- rock salt niobium(IV) carbide(001) surface, thickness t = 13.4 Å: r2SCAN DOS within ~0.2 eV of E<sub>F</sub> 0.332 states/eV per atom
- Cd (space group Fm-3m), (111) surface, 7.6 Å film: PBEsol (remark: doubtful: the k-mesh, or the interpolation on it, may be too coarse) DOS within ~0.2 eV of E<sub>F</sub> 0.303 states/eV per atom
- Mg2Sn (space group P-62m), (10-10) surface, 4.9 Å film: AM05 (remark: doubtful: the k-mesh, or the interpolation on it, may be too coarse) DOS within ~0.2 eV of E<sub>F</sub> 0.306 states/eV per atom
- Zr-Pt-Ni compound Zr<sub>2</sub>PtNi (space group Amm2, orthorhombic), (010) facet, thickness t = 5.1 Å: PBEsol DOS within ~0.2 eV of E<sub>F</sub> 0.767 states/eV per atom
- Sc-Pd-Zn compound ScPdZn (space group Cmcm, orthorhombic), (100) facet, thickness t = 6.4 Å: r2SCAN DOS within ~0.2 eV of E<sub>F</sub> 0.730 states/eV per atom
- PdNiGe<sub>2</sub> (palladium nickel germanide) (space group Pmn2<sub>1</sub>, orthorhombic): PBEsol DOS within ~0.2 eV of E<sub>F</sub> 0.273 states/eV per atom
- Ca-Ag compound CaAg, (001) slab, roughly 14 angstroms thick: PBEsol DOS within ~0.2 eV of E<sub>F</sub> 0.623 states/eV per atom
- L10 NiPt (space group P4/mmm), (110) surface, 5.8 Å film: PBE (remark: doubtful) DOS within ~0.2 eV of E<sub>F</sub> 1.725 states/eV per atom